Crystal  Case  Theory  Remark  Thermodynamic energy threshold E_thr at 0 K [eV]
gas-phase negative ion formation via e⁻ + B2Br4 → BBr2BBr + Br⁻  parent molecule: diboron tetrabromide  r²SCAN-D4//ωB97X-D3(BJ)  not checked against measurements  0.47
polar dissociation of [LiF]2(g) into LiF⁺ and LiF⁻ by electron impact  -  r²SCAN-D4//ωB97X-D3(BJ)  not checked against measurements  13.08
gas-phase negative ion formation via e⁻ + LaI2(OH) → LaI(OH) + I⁻  -  r²SCAN-D4//ωB97X-D3(BJ)  not checked against measurements  0.89
gas-phase dissociative ionization e⁻ + SiMe3(NEt2) → SiMe2(NEt2)⁺ + CH3 + 2 e⁻  -  ωB97M-V//ωB97X-D3(BJ)  not checked against measurements  9.14
the gas-phase dissociative electron attachment e⁻ + SiF3(NEtMe) → SiF2(NEtMe)⁻ + F  -  ωB97M-V//ωB97X-D3(BJ)  not checked against measurements  5.11
gas-phase electron-impact dissociative ionization ScCl3(C2H4) + e⁻ → Cl⁺ + ScCl2(C2H4) + 2e⁻  -  B2GP-PLYP-D3(BJ)//ωB97X-D3(BJ)  not checked against measurements  17.51
gas-phase dissociative ionization e⁻ + GaMe(nPr) → Ga(nPr)⁺ + CH3 + 2 e⁻  -  ωB97M-V//ωB97X-D3(BJ)  not checked against measurements  8.71
electron-induced dipolar dissociation of gaseous WClBr4 into Cl⁻ and WBr4⁺  -  r²SCAN-D4//ωB97X-D3(BJ)  not checked against measurements  6.91